Simulation summary

- MoPt2Ni (space group P4/mmm): HSE06 net magnetic moment 0.5 μB per atom
- Mn2Hg2STe3 (space group R3m): TASK net magnetic moment 1.2 μB per atom
- RbIrF₆ (space group No. 166): LDA net magnetic moment 0.2 μB per atom
- Co2Pt8ZnCd (space group I4/mmm), at 10 GPa: HSE06 net magnetic moment 0.5 μB per atom
- Nb₂Mn (space group No. 140): PBEsol net magnetic moment 0.2 μB per atom
- CrAl₂ScN (space group No. 123), keeping the CrFe₂ScN lattice: r2SCAN net magnetic moment 0.3 μB per atom
- CuFe₂IO₆ (space group No. 146): HISS net magnetic moment 0.0 μB per atom
- FeAs₂O (space group No. 26), [100] axis strained uniaxially by -3.6%: r2SCAN+rVV10 net magnetic moment 0.0 μB per atom
- MnAl (space group No. 123), at p = 5 GPa: HSE06 net magnetic moment 1.8 μB per atom
- Lu₃ScTi₂Co₆ (space group No. 8): r2SCAN (remark: doubtful) net magnetic moment 0.3 μB per atom
- NbCoGa₂ (space group No. 123), keeping the VCoGa₂ lattice: PBEsol net magnetic moment 0.1 μB per atom
- BaNi₃Li₂ (space group No. 191), keeping the BaNi₃Zn₂ lattice: AM05 net magnetic moment 0.0 μB per atom
- MnRu2Sn (space group R-3m): rev-vdW-DF2 net magnetic moment 0.0 μB per atom
- Co₃Ge (space group No. 221): LDA net magnetic moment 0.3 μB per atom
- NiPt₃ (space group No. 166): MGGAC (remark: doubtful) net magnetic moment 0.4 μB per atom
- VWSe₃Te (space group No. 156): HSE06+D3(BJ) net magnetic moment 0.2 μB per atom
- Ta2MnFeRu4 (space group I4/mmm): PBEsol net magnetic moment 1.0 μB per atom
- NaRuF₆ (space group No. 149): SCAN net magnetic moment 0.4 μB per atom
- L12 Ni₃Fe, [110] axis strained uniaxially by -2%: OFR2 net magnetic moment 1.2 μB per atom [experimental value: unstrained Ni3Fe (Cu3Au type, Pm-3m): saturation moment per atom 1.2 μB (ordered, approximate)]
- MgTiAu₂Si₂ (space group No. 187): PBEsol+SOC net magnetic moment 0.0 μB per atom
- TiPt₂Se₄Te₂ (space group No. 164), [11-20] axis strained uniaxially by +2%: r2SCAN+rVV10 net magnetic moment 0.0 μB per atom
- PrInSe₂ (space group No. 38): r2SCAN+SOC net magnetic moment 0.5 μB per atom
- MnNiPdS₆ (space group No. 149): HSE06 (remark: not the ground state) net magnetic moment 0.3 μB per atom
- NbRu₃Co₂ (space group No. 187): PBEsol+SOC net magnetic moment 0.4 μB per atom
- Ba₂CaRuO₆ (space group No. 87): PBEsol (remark: not the ground state) net magnetic moment 0.2 μB per atom
- PtMnSe₄ (space group No. 10): r2SCAN (remark: not the ground state) net magnetic moment 0.5 μB per atom
- NaNiO2 (space group P21/c), +4.5% shear strain between [100] and [010]: r2SCAN net magnetic moment 0.2 μB per atom
- RuFeO3 (space group Amm2): mBEEF (remark: not the ground state) net magnetic moment 1.2 μB per atom
- MoMnIrNi (space group No. 47): optB86b-vdW (remark: doubtful) net magnetic moment 0.4 μB per atom
- full-Heusler MnCo₂Al: r2SCAN+SOC net magnetic moment 1.0 μB per atom [experimental value: saturation moment per atom 1 μB]
- TaV₂S₅Se (space group No. 156): PBEsol net magnetic moment 0.2 μB per atom
- MnSn₄ (space group No. 69): optPBE-vdW net magnetic moment 0.0 μB per atom